Compound & Space group & System & Theory & Remark & Result \\
\hline
reaction Ti(N(CH3)2)2(Cp)* → Ti(N(CH3)2)2* + (Cp)* on N/Ti-terminated TiN(100) & - & - & optB88-vdW//rev-vdW-DF2 & the same calculation in rev-vdW-DF2 missed its lab check; DFT didn't follow the whole path & forward activation barrier from the adsorbed reactant 1.11 eV \\
breaking of the Ge–H bond in GeF$_{3}$-H by aqueous HF$_{2}$⁻ & - & 1 M etchant, 3 more waters treated explicitly, associative channel & r2SCAN-D4/SMD//B3LYP-D4 & this method missed its lab check; no saddle was found, so a constrained structure stands in for it; in ωB97M-V/SMD it lies below a neighboring minimum, so is no barrier from that side & activation free energy from the separated reactants to the first transition state (Ge–F bond formation) at 25 °C 29.3 kJ mol⁻¹ \\
polar Pca2_1 HfO$_{2}$(001) slab between the (110) faces of two tungsten electrodes shorted together & - & 6 cation planes thick, bcc W strained to fit the film, abrupt single-domain model, polarization counted from cubic fluorite, planes counted from the interface that the polarization points away from & r2SCAN+rVV10 & not checked against measurements & out-of-plane polar cation–anion displacement in cation layer 2 0.30 Å; out-of-plane polar cation–anion displacement in cation layer 3 0.31 Å; out-of-plane polar cation–anion displacement in cation layer 4 0.32 Å; out-of-plane polar cation–anion displacement in cation layer 5 0.32 Å \\
substitutional Ta atom in the top layer of Rh(100) & - & - & RPBE on rescaled rev-vdW-DF2 geometries & the same calculation in rev-vdW-DF2 missed its lab check on pure metals & formation energy of substitutional Ta on the Rh site (referenced to the elemental solids) -1.31 eV; segregation energy E$_{seg}$ with respect to the same type of site at a depth of 3.7 Å (negative if this site is favoured) 0.55 eV \\
CH$_{3}$CH$_{2}$CH$_{2}$* → CH$_{3}$CH$_{2}$CH* + H* on the N-terminated ε-TaN(10$\bar{1}$1) surface & - & - & rev-vdW-DF2 & not checked against measurements & ΔE$_{r}$ (each adsorbed species calculated separately) -0.54 eV \\
amorphous Ta$_{2}$O$_{5}$ with 4.7 OH per 100 Å² of surface & - & reaction [C2H5O]* + HfCl4 → Cl* + [C2H5O]HfCl3 at a full inhibitor layer of ethanol (bound by EtOH + OH* → C2H5O* + H2O; 4.7 per nm²), 1.27 nm² supercell & optB88-vdW//r2SCAN+rVV10 & not checked against measurements; from a constrained structure, not a true saddle; one patch of a glass that a learned potential made; the products lie above the transition state; the slab has a lower form; the top may be a constrained point on the way into the layer & transition-state energy relative to the separated reactants -0.39 eV \\
quartz (O$_{2}$Si) & P3$_{2}$21 & $\mathrm{Au_{Si}}$ defect, μ$_{tot}$(q = -1) = 0 μB, μ$_{tot}$(q = -2) = 1 μB & r2SCAN meta-GGA & a lower electronic state was found; such energies were too low in their lab check & vertical optical transition energy for electron ionization at q = -2 3.36 eV; vertical emission energy for radiative hole capture at charge state -2 3.24 eV \\
Nb(110) with one Nb atom 4.6 Å below the surface replaced by Ga & - & - & r2SCAN+rVV10 on rescaled rev-vdW-DF2 geometries & the same calculation in rev-vdW-DF2 missed its lab check on pure metals & substitutional impurity formation energy (μ_Ga set by gaseous GaH$_{3}$ minus 3/2 H$_{2}$, μ_Nb by bulk solid Nb) -2.45 eV \\
Ru & Fm-3m & Ta on Ru's site at the intrinsic stacking fault on (111), relative to its site in the bulk & RPBE on rescaled r2SCAN geometries (VASP) & not checked against measurements & relative energy of the site with local hexagonal stacking at a distance of 1.1 Å from the middle of the fault 0.205 eV; E$_{site}$ at d = 3.2 Å from the fault center (cubic layer) 0.048 eV; E$_{site}$ at d = 5.4 Å from the fault center (cubic layer) -0.044 eV \\
neutral B atom interacting with a neutral Cu atom in vacuum & - & lowest state found, a positive value means Cu is the positive end of the dipole & scalar-relativistic r2SCAN & - & dipole moment μ at an interatomic distance of 0.1 Å -1.54 D; dipole moment μ at an interatomic distance of 0.125 Å -1.24 D; dipole moment μ at an interatomic distance of 0.15 Å -1.00 D; dipole moment μ at an interatomic distance of 0.2 Å -0.97 D; dipole moment μ at an interatomic distance of 0.25 Å -1.28 D; dipole moment μ at an interatomic distance of 0.3 Å -1.66 D \\
HBr adsorbed on fluorinated bixbyite Y$_{2}$O$_{3}$(111) with 3.1 bridging F per nm² & - & coverage 0.52 per nm², reacted: split into Br (on Y) and H (on O), 1 Br-H bond opened & r2SCAN+rVV10 & not checked against measurements; other products may be lower & reactive adsorption energy relative to the gas-phase molecule (negative = exothermic) -2.88 eV \\
hydroxylated ($\bar{1}$11) surface of monoclinic HfO$_{2}$ with 2.3 terminal and 2.3 bridging OH groups per nm² & - & surface O atom (bonded to H and Hf, and to Hf of the adsorbate; 0.1 Å above the adsorbate-free surface's top heavy atom) beside intact adsorbed HfF4, adsorbed at an areal density of 0.76/nm² & r2SCAN ΔSCF on r2SCAN+rVV10 geometries & its lab check passed, but had no case like this & O 1s core-electron binding energy (CEBE) from the adsorbate-free substrate's vacuum level on a scale anchored to one measured line 537.01 eV; O 1s chemical shift referenced to the substrate's own O 1s line 1.80 eV; initial-state O 1s chemical shift referenced to the substrate signal 0.53 eV; final-state relaxation term in BE(O 1s) − BE(substrate O 1s) 1.27 eV \\
gaseous tetrakis(ethylmethylamido)tin (Sn(NEtMe)4) & - & N atom (bonded to 2 C and Sn; one of 4 alike), isolated molecule & r2SCAN+rVV10 & - & bonded N–C distance 1.45 Å; bonded N–Sn distance 2.04 Å \\
aqueous conversion of [Cd(C3H4N2)(OH)(H2O)4]⁺ (octahedral, singlet, ligand bound by 1 ring N, protonated at ring N) to [Cd(C3H4N2)(OH)(H2O)3]⁺ (trigonal bipyramidal, singlet, ligand bound by 1 ring N, protonated at ring N) & - & balanced by liquid water; ligand, in any protonation state: imidazole & ωB97M-V/SMD//B3LYP-D4 with no outer waters & not checked against measurements & Gibbs energy change under standard-state conditions at 25 °C -3.8 kJ mol⁻¹ \\
gaseous tin dichloride (SnCl2) & - & Cl atom (bonded to Sn; one of 2 alike), in the isolated-molecule limit & r2SCAN on r2SCAN+rVV10 geometries & - & net Bader charge of the chlorine atom in the ground state -0.59 e; Cl Bader charge (core-hole state, incl. hole charge) 0.10 e \\
the aqueous cleavage of the Ga-O bond of GaF2(H2O)-OGa(OH)2(H2O) (a cluster model of Ga2O3) by H2O2 (keeping its O-O bond) & - & 3 further explicit waters, etchant at 1 mol/L, a path on which the metal first binds the new group & B3LYP-D4/C-PCM & this method missed its lab check; the metal has fewer neighbors than in many solids, so may react far more easily than its film; the metal may hold too few waters; ωB97M-V's barriers on metals are below measured ones; forms with a further bridge, which can be much lower, were left out & increase in Gibbs energy at 25 °C across the pair of points setting the barrier in ωB97M-V 44.6 kJ mol⁻¹ \\